Formula; Symmetry; System; Functional; Remark; Result
uncovered (111) face of iridium; -; band of the C-O stretch of CO bonded to three Ir (one mode per cell) at the reacting site after the step CoCp(CO)2 → Co(C5H5)(CO)* + CO*, 1.0 nm² cell; DFT (PBEsol); "such values missed their lab check in r2SCAN+rVV10; the product may have lower forms"; ω_harm 1699 1/cm
4H-SiC; -; arsenic-vacancy pair (As(Si)–V(Si)), in its lowest form at each charge; HSE06 hybrid DFT; "its two charges lie on unlike sites or axes; not checked against measurements"; "(2−/3−) triple acceptor level above the valence band 2.82 eV; dε(-2/-3)/dP, referenced to the VBM 8 meV/GPa; ∂(E_CBM − ε(-2/-3))/∂P -6 meV/GPa"
Ir in place of one Si atom 5.1 Å below the Si-terminated C49-TiSi2(021) surface; -; axes a < c < b; BEEF-vdW on rescaled rev-vdW-DF2 geometries; "the same calculation in rev-vdW-DF2 missed its lab check on pure metals; the real surface would probably be partly covered by its own adatoms"; substitution energy of Ir for Si relative to bulk Ir and bulk Si 0.19 eV
surface-fluorinated monoclinic ZrO2(-111) (F coverage: 18.0 atoms/nm²); -; "reaction Zr(hfac)3* + F* + Hhfac(g) → Zr(hfac)4* + HF(g) at a top Zr atom (originally bonded to 6 F; already out on the surface, 6.4 Å from its lattice site), in a rebuilt form of the surface, 1.33 nm² cell"; HSE06-D3(BJ)//r2SCAN+rVV10; "not checked against measurements; crowded by its periodic images; the last uptake includes an O atom's return to its site; the surface has many rebuilt forms, and lower ones may exist; the surface is metastable, as it has a lower form"; reaction energy of the ligand's uptake 0.58 eV
monoclinic HfO2; P2_1/c; sulfur-vacancy pair (S(O)–V(O)), on the O site with 3 Hf neighbours at a mean 2.08 Å and the O site with 3 Hf neighbours at a mean 2.08 Å, net spin 1 μB at charge +3 and 0 μB at charge +2, in a metastable form at charge +3; DD-r2SCAN; "it has rearranged away from the named sites; one charge is never the lowest (negative U); the host also self-traps holes; such values missed their lab check"; "classical (Franck-Condon) emission energy for radiative hole capture at charge +2 0.10 eV; vertical optical transition energy for hole ionization at q = +3 2.42 eV"
Ga/Lu co-doped zinc-blende AlN (12.5% Ga and 12.5% Lu, as fractions of cation sites); -; stress-free, one quasi-random Al36Ga6Lu6N48 cell; HSE06 on r2SCAN+rVV10 geometries; this method missed its lab check; computed band gap E_g (counting any defect levels) 4.30 eV
amorphous In-Ga-Zn oxide (In:Ga:Zn = 3:2:1); -; "O atom (bonded to 3 In; 3.08 Å from the defect) at an O vacancy (charge 0; the missing O was bonded to 4 In; nearest metals In at 1.7 Å, In at 2.1 Å, In at 2.1 Å, In at 2.3 Å and Ga at 3.3 Å)"; r2SCAN meta-GGA; "not checked against measurements; a learned potential made the glass; with the core hole its sign may differ"; "initial-state O 1s core-level binding energy shift relative to the O average in the defect-free film -0.20 eV; ΔE_B(O 1s, initial state) with respect to the same site in the defect-free cell 0.16 eV"
CF2CCHCCF on the Al/Cu-terminated (101) facet of the θ phase of CuAl2; -; -; detailed balance with unit sticking on RPBE//rev-vdW-DF2; the same calculation in rev-vdW-DF2 missed its lab check on binding energies; "base-10 logarithm of the desorption rate constant in s⁻¹ at 200 °C -6.3; base-10 logarithm of the desorption rate constant in s⁻¹ at 300 °C -1.7; base-10 logarithm of the desorption rate constant in s⁻¹ at 400 °C 1.5"
rupture of the Si–Si bond in SiF3-SiH3 (a cluster representing silicon) on acid hydrolysis with H3O⁺ in aqueous medium; -; 3 further explicit waters, etchant at 1 mol/L, associative path; ωB97M-V/SMD//B3LYP-D4; "this method missed its lab check; probably too high, as the hydronium must stay beside the bond"; "ΔG of the reactant complex vs. separated reactants (25 °C) 37.9 kJ/mol; ΔG at 25 °C from the separated reactants to the first transition state (Si–O bond formation with hydrogen transfer) 97.4 kJ/mol; G(adduct intermediate) − G(separated reactants) at 25 °C 66.1 kJ/mol; ΔG(separated reactants → TS2) at 25 °C (H transfer with Si–Si bond breaking) 169.8 kJ/mol; relative Gibbs energy of the post-reaction complex (25 °C, separated reactants as zero) -60.8 kJ/mol"
unpassivated Rh(111) surface; -; reaction Pt(MeCp)Me3 → Pt(MeCp)Me2* + Me* (dissociative adsorption), 0.99 nm² cell; RPBE//r2SCAN+rVV10; "not checked against measurements; its electronic state is in doubt; r2SCAN+rVV10's magnetism here may be an artefact"; "pre-reaction adsorption energy, negative when bound 0.60 eV; product energy referenced to the separated reactants 1.12 eV"
amorphous In-Zn-O with In:Zn = 5:1; -; O atom (neighbours Zn at 1.94 Å (which has 4 O), In at 2.05 Å (5 O), In at 2.20 Å (6 O), In at 2.27 Å (6 O)), defect-free, quenched sample 7, 1 eV broadening, energy scale calibrated to ZnO's measured peak; r2SCAN with a full core hole; "not checked against measurements; a learned potential made the glass"; "O K-edge XANES peak height (absolute cross section, peak 1 of 3) 0.81 Mb; O K-edge absorption cross section at the 2nd of 3 peaks 0.78 Mb; O K-edge XANES peak cross-section (peak 3 of 3) 0.44 Mb"
a free-standing (001) film of 6 cation layers cut from monoclinic (P21/c) Hf0.5Zr0.5O2; -; Hf and Zr in alternate planes, 2×1 cell, bare, doped with 2 Y for Hf and 1 O vacancy per 53 Å² cell, dopants in the middle layers; PBEsol on r2SCAN+rVV10 geometries; "not checked against measurements; its sign can depend on which middle layer the dopants took"; doping-induced change in the vacuum-level step (face with the higher undoped vacuum level minus face with the lower) 0.12 eV
amorphous Ga-Zn-O with Ga:Zn = 2:1; -; "Ga atom (with a share of the trapped electrons; neighbours O at 1.94, 1.97 and 2.06 Å; nearest metal Zn at 2.44 Å; 3.0 Å from the defect) at interstitial H (charge -1; as a hydroxyl; nearest metals Ga at 2.4 Å, Zn at 2.7 Å, Ga at 2.7 Å, Ga at 3.0 Å and Zn at 3.1 Å)"; HSE06 on r2SCAN geometries; "such values missed their lab check; a learned potential made the glass; metals trap two of the electrons"; "⁷¹Ga C_Q -24.9 MHz; asymmetry parameter of the nuclear quadrupole interaction 0.78"
hydrogen-terminated silicon (100)-(2×1) with one hydrogen atom at each end of every dimer; -; band of the symmetric Al-C stretch of CH3 bonded to Al (one mode per cell) at the reacting site after the step Si-H* + AlMe3 → Si-AlMe2* + CH4, 1.2 nm² cell; r2SCAN+rVV10; the product may have lower forms; ω_harm 582 1/cm
amorphous oxide with a metal composition of In:Ga:Zn = 1:4:1; -; "Zn atom (bonded to 4 O; 3.30 Å from the defect) at an O vacancy (charge +2; the missing O was bonded to 2 Ga and 2 Zn; nearest metals Ga at 2.0 Å, Zn at 2.4 Å, Ga at 2.8 Å, Zn at 2.9 Å and Zn at 3.3 Å)"; r2SCAN meta-GGA; "not checked against measurements; a learned potential made the glass; without the cell's charged background, about 0.2 eV higher per unit of positive charge; with the core hole its sign may differ"; "initial-state Zn 1s core-level binding energy shift relative to the Zn average in the defect-free film 0.17 eV; ΔE_B(Zn 1s, initial state) with respect to the same site in the defect-free cell 0.19 eV"
elementary step SiCl3OCH(CH2N(CH3)2)(CH3)* → Cl* + SiCl2OCH(CH2N(CH3)2)(CH3)* on Ni/Si-terminated NiSi(010), axis setting b < a < c; -; -; harmonic transition-state theory on r2SCAN+rVV10//rev-vdW-DF2; "the same calculation in rev-vdW-DF2 missed its lab check on barriers; the surface itself rearranges; it probably has a faster way to split; DFT didn't follow the whole path"; "decadic logarithm of the forward rate coefficient in s⁻¹ at 200 °C 4.9; decadic logarithm of the forward rate coefficient in s⁻¹ at 300 °C 6.2; decadic logarithm of the forward rate coefficient in s⁻¹ at 400 °C 7.1; log10 k_b (s⁻¹ per site, unit coverages) at 300 °C -6.9; log10 of the reaction probability per gas-surface collision at 300 °C 0.0"
amorphous oxide with a metal composition of In:Ga:Zn = 1:3:6; -; "O atom (bonded to 3 Zn; 3.77 Å from the defect) at an O vacancy (charge 0; the missing O was bonded to 1 Ga and 3 Zn; nearest metals Ga at 1.6 Å, Zn at 1.6 Å, Zn at 2.1 Å, Zn at 2.4 Å and Ga at 3.4 Å)"; r2SCAN meta-GGA; "not checked against measurements; a learned potential made the glass; with the core hole its sign may differ"; "initial-state O 1s core-level binding energy shift relative to the O average in the defect-free film -0.53 eV; ΔE_B(O 1s, initial state) with respect to the same site in the defect-free cell 0.30 eV"
amorphous Ga-Zn-O with Ga:Zn = 1:2; -; "O atom (neighbours Ga at 1.84 Å (which has 4 O), Zn at 1.87 Å (4 O), Zn at 1.99 Å (4 O); 2.63 Å from the defect) at an O vacancy (charge +2; the missing O was bonded to 1 Ga and 2 Zn; nearest metals Zn at 2.1 Å, Ga at 2.5 Å, Zn at 2.5 Å, Ga at 2.6 Å and Ga at 3.7 Å), 1 eV broadening, energy scale calibrated to ZnO's measured peak"; r2SCAN with a full core hole; "not checked against measurements; a learned potential made the glass"; "O K-edge XANES peak height (absolute cross section, peak 1 of 3) 1.15 Mb; O K-edge absorption cross section at the 2nd of 3 peaks 0.91 Mb; O K-edge XANES peak cross-section (peak 3 of 3) 0.47 Mb"
bare θ-TaN(0001), ending in Ta; -; ordered monolayer of the thiol C4H10S (R-SH → RS* + ½ H2, R = butyl), 4.48 molecules per nm², 1 per cell; optB88-vdW on rev-vdW-DF2 geometries; "not checked against measurements; noisy by about 0.05 eV"; bare-substrate work function 5.27 eV
MgO; Fm-3m; Tc on Mg's site, charge +3, spin 1, about D4h symmetry, nucleus: O with 1 Tc at 2.01 Å and 5 Mg at 2.16 to 2.28 Å, 2.01 Å from the atom with the most spin, mean of 2 alike; DD-PBE0 on HSE06 geometries; -; "Fermi contact hyperfine coupling a_iso of ¹⁷O -3.76 MHz; anisotropic part b of the ¹⁷O hyperfine interaction (A∥ = a_iso + 2b) 4.74 MHz; eQV_zz/h at the ¹⁷O nucleus -3.56 MHz; ∫(ρ↑ − ρ↓) dV over the atom's Voronoi cell 0.100 electrons"
β-Ga2O3; C2/m; Be on Ga's site next to S on O's site, charge +1, at a 4-fold site of Ga and a 3-fold site of O, C1 symmetry; r2SCAN meta-GGA; -; "average Be–O bond length over 3 bonds to the defect Be 1.622 angstrom; bond length r(S–O) in the defect centre 1.713 angstrom; net spin magnetic moment 0 μB"
hydroxylated monoclinic ZrO2(001), with 7.5 bridging OH per nm²; -; "surface Zr atom (bonded to 6 O, and to N of the adsorbate; 1.1 Å below the adsorbate-free surface's top heavy atom) beside the adsorbed product of the step O-H* + Ta(NMe2)5 → O-Ta(NMe2)4* + HNMe2, coverage 0.93 per nm²"; HSE06 ΔSCF on r2SCAN+rVV10 geometries; "its lab check passed, but had no case like this; the product may have lower forms; less sure for a transition metal in a compound"; Zr 3d5/2 binding energy shift relative to the substrate peak 0.06 eV
SiH2Cl2(ads) → SiH2Cl(ads) + Cl(ads) on Si-terminated RhSi(011), MnP structure with axes b < a < c, at an F precoverage of 10.1 nm⁻²; -; 1.58 nm² cell; RPBE//rev-vdW-DF2; "the surface itself rearranges; the layer rearranges into a lower form than its reference; the layer has a lower arrangement that the search missed; counts from the reactant's rearranged layer; the top may be too high, as its layer is in a higher form than the reactant's; may include a further rebuilding of the surface; only an estimate, as no saddle converged; the reactant is unbound in this method, so this means little"; activation energy from the adsorbed reactant 1.24 eV
transport of a substitutional Si atom with an accompanying vacancy on the Al sublattice along the Σ3 (112)[1-10] symmetric tilt grain boundary of CsCl-prototype IrAl; -; -; RPBE; not checked against measurements; defect segregation energy, E_seg, from the IrAl bulk to the boundary (negative for attraction) 0.09 eV